Computed values

## tetragonal SrMg₂InSn (I4mm), Na(Sr) defect, 1 of 9 replaced
DFT-r2SCAN results
substitutional energy: 1.43 eV

## tetragonal ordered Cs₁.₅K₀.₅S (P4̄m2), Bi(S) defect, 1 of 8 replaced
r²SCAN+D4 results
substitutional energy: 3.09 eV

## Ag3AsSe4 (P-43m), Si substituting for As, 1 in 4
DFT-r2SCAN results
substitutional energy: -1.40 eV

## orthorhombic Ag₅In₃ (Cmmm), Au(Ag) defect (site 1 of 3), 1 of 20 replaced
GAM results
substitutional energy: -0.13 eV

## rhombohedral KYIn₂Cl₆ (R3), Zr(Y) defect, 1 of 4 replaced
DFT (LDA) results
remark: doubtful: it includes the strain energy of another functional's geometry
substitutional energy: 2.76 eV

## tetragonal ordered Mg₀.₅Cd₀.₂₅Zn₀.₂₅Se (I4̄2m), As(Se) defect, 1 of 16 replaced
MACE-MPA-0 (machine-learned potential) results
substitutional energy: 1.69 eV

## orthorhombic TiRhPdCu (Pmmm), Zr(Ti) defect, 1 of 8 replaced
optPBE-vdW results
remark: doubtful: it includes the strain energy of another functional's geometry
substitutional energy: -0.29 eV

## triclinic K₂N₂F (P1̄), C(N) defect, 1 of 14 replaced
DFT-HSE06 results
substitutional energy: -0.89 eV

## half-Heusler TiPtGe (F-43m), Pb substituting for Ge, 1 in 8
SCAN+rVV10 results
remark: doubtful: it includes the strain energy of another functional's geometry
substitutional energy: 1.55 eV

## tetragonal CoPtO₄ (I4₁md), Al(Co) defect, 1 of 4 replaced
DFT-r2SCAN results
remark: doubtful
substitutional energy: -5.05 eV

## trigonal HfPdTe₄ (P3̄m1), I(Te) defect (next to 3 Pd), 1 of 16 replaced
rVV10 results
substitutional energy: -0.16 eV

## tetragonal LaPd₂Al₄Si (P4/nmm), Cu(Si) defect, 1 of 4 replaced
OFR2 results
remark: doubtful: it includes the strain energy of another functional's geometry
substitutional energy: 1.16 eV

## trigonal ZrIrP (P31m), Ru(Ir) defect, 1 of 9 replaced
optB88-vdW results
remark: doubtful: it includes the strain energy of another functional's geometry
substitutional energy: -0.21 eV

## monoclinic YGaAl₂N₄ (Pm), Ge(Ga) defect, 1 of 4 replaced
PET-OMat-S (machine-learned potential) results
substitutional energy: 0.61 eV

## cubic YbNi₄Cd (F4̄3m), Cu(Ni) defect, 1 of 16 replaced
DFT-PBEsol results
substitutional energy: 0.04 eV

## La6RhSb2 (P31m), Sn substituting for Sb, 1 in 6
PET-OMAD-S (machine-learned potential) results
substitutional energy: 0.81 eV

## tetragonal Mg₂SiTe₄ (I4̄2m), Sb(Te) defect, 1 of 20 replaced
DFT-r2SCAN results
substitutional energy: 1.59 eV

## trigonal TiMo₃Ga₂C₂ (P3m1), Nb(Mo) defect (site 2 of 3), 1 of 12 replaced
DFT-r2SCAN results
substitutional energy: -0.94 eV

## cubic TaCr₂ (Fd3̄m), Na(Cr) defect, 1 of 16 replaced
TM results
remark: doubtful: it includes the strain energy of another functional's geometry
substitutional energy: 4.77 eV

## tetragonal magnesium orthotitanate, vanadium-for-Mg substitution (6-fold site), 1 of 8 replaced
DFT-HSE06 results
substitutional energy: 0.49 eV

## trigonal ordered In₀.₂₅Al₀.₇₅As₀.₁₂₅Sb₀.₈₇₅ (P3m1), Cd(In) defect (next to 3 As and 1 Sb), 1 of 6 replaced
PET-OMat-S+D3(BJ) (machine-learned potential) results
substitutional energy: 0.43 eV

## tetragonal ScHfRhZn (P4mm), Al(Zn) defect, 1 of 8 replaced
r²SCAN+SOC results
remark: doubtful: it includes the strain energy of another functional's geometry
substitutional energy: -0.27 eV

## tetragonal ScRh₂NiB (P4/mmm), Co(Rh) defect, 1 of 12 replaced
DFT-HSE06 results
remark: doubtful: it includes the strain energy of another functional's geometry
substitutional energy: 1.79 eV

## 2H-barium nickelate (P6₃/mmc), Ga(Ni) defect, 1 of 6 replaced
WC results
remark: doubtful: it includes the strain energy of another functional's geometry
substitutional energy: -1.02 eV

## trigonal WVS₄ (P3̄m1), Sc(V) defect, 1 of 6 replaced
r²SCAN+rVV10 results
substitutional energy: -0.30 eV

## monoclinic VSnS₂Se₂ (Cm), I(Se) defect (next to 1 Sn and 2 V), 1 of 12 replaced
SevenNet-0 (machine-learned potential) results
remark: doubtful: it includes the strain energy of another functional's geometry
substitutional energy: -0.22 eV

## tetragonal Zr₂Pd₉Al (P4/mmm), Hf(Zr) defect, 1 of 4 replaced
DFT-r2SCAN results
substitutional energy: -0.13 eV

## Sc2Ru3Sn (P-3m1), Fe substituting for Ru (next to 6 Sc and 2 Sn), 1 in 18
DFT-PBEsol results
substitutional energy: 0.80 eV

## tetragonal PtNi₂Cu₃Al₆ (P4mm), Co(Ni) defect (site 1 of 2), 1 of 8 replaced
r²SCAN+rVV10 results
substitutional energy: 0.38 eV

## Y2GaSnGe (P21/m), Cd substituting for Ga, 1 in 6
r²SCAN+SOC results
remark: doubtful: it includes the strain energy of another functional's geometry
substitutional energy: 1.06 eV

## monoclinic ordered W₀.₂₅Mo₀.₇₅S₁.₇₅Te₀.₂₅ (Pm), Nb(Mo) defect (site 2 of 3), 1 of 12 replaced
r²SCAN+D3(BJ) results
substitutional energy: -0.57 eV

## tetragonal LuGe₂TaO₈ (I4̄), S(O) defect (site 2 of 2), 1 of 16 replaced
MACE-MPA-0 (machine-learned potential) results
substitutional energy: 4.14 eV